Computed values

a Ge vacancy near the interface of Al2O3 on Ge(001), 0.6 Å into the Ge from interface 1, the upper (001) face of Ge against Al2O3, at a site bonded to 2 Ge + 2 O
functional: HSE06
remark: one site in one model; the carrier is trapped on other atoms nearby; its rebonding leaves an atom further out short of a bond; this method missed its lab check
isotropic 73Ge hyperfine parameter at the most spin-polarized atom in charge state -1: -8.8 MHz

H_i in the interfacial region of HfO₂ on Ge(001), interface 2 (lower (001) face of Ge, against HfO₂), 2.3 Å into the Ge, coordinated by 2 Ge in charge state +1 and by 1 Ge in charge state -1
functional: HSE06
remark: one site in one model; this method missed its lab check
isotropic 73Ge hyperfine parameter at the most spin-polarized atom in charge state 0: -92.6 MHz